First-principles data

According to r2SCAN+rVV10, the (1 1 0) face of CdGe₂O₅ [P1̄] has an E_vac − E_VBM of 7.30 eV. According to r2SCAN+rVV10, the (1 0 0) face of As₂S₃ [Pnma] has an E_vac − E_VBM of 5.73 eV. According to r2SCAN+U, the (211) surface of DyFeO3 [Pm-3m] (remark: 4f levels left out) has an E_vac − E_VBM of 6.33 eV. At the r2SCAN+U level, the (1 1 1) face of NiMnIn₂O₆ [P2₁/c] shows an E_vac − E_VBM of 6.34 eV. According to r2SCAN+rVV10, the (101̄0) face of w-AlN has an E_vac − E_VBM of 5.83 eV. In experiments on AlN (P63mc), the ionisation energy is 9.5 eV (air-exposed epitaxial film, unchanged after sputter and anneal, synchrotron ARUPS). According to r2SCAN+rVV10, the (2 1 0) face of Cd₃BeS₄ [Pmn2₁] has an E_vac − E_VBM of 6.27 eV. According to r²SCAN, the (0 1 0) face of BaZn₂O₃ [Cmc2₁] has an E_vac − E_VBM of 4.75 eV. At the r²SCAN level, the (1 1 0) face of wurtzite-derived ZnTiN₂ shows an E_vac − E_VBM of 4.89 eV. At the r²SCAN level, the (010) surface of Na5BiO5 [C2/m] shows an E_vac − E_VBM of 4.43 eV. At the r²SCAN level, the (1 0 0) face of Sc₂GeTe₄ [C2/m] shows an E_vac − E_VBM of 4.95 eV. According to r²SCAN, the (110) surface of chalcopyrite MgSiAs2 [I-42d] has an E_vac − E_VBM of 5.47 eV. According to r²SCAN, the (100) surface of cristobalite-type BAsO4 [I-4] has an E_vac − E_VBM of 9.04 eV. According to r²SCAN, the (0 1 0) face of fergusonite YNbO₄ [C2/c] has an E_vac − E_VBM of 7.76 eV. At the r²SCAN level, the (010) surface of Ge5Te6 [C2/m] shows an E_vac − E_VBM of 4.62 eV. At the r²SCAN level, the (0 1 0) face of vaterite-type GdBO₃ [C2/c] shows an E_vac − E_VBM of 6.24 eV. At the r2SCAN+rVV10 level, the (010) surface of CuHgInTe3 [Cm] shows an E_vac − E_VBM of 4.87 eV.